| Compound | Space group | experimental value | Method | ΔHf [eV atom⁻¹] |
|---|---|---|---|---|
| L11 NiCu | R-3m | - | DFT (PBE) | 0.01 |
| sodium metaniobate | Amm2 | NaNbO3 (rhombic, Pbcm): formation enthalpy -1325 kJ/mol (298 K) | MACE-MPA-0+D3(BJ) (machine-learned potential) | -2.59 |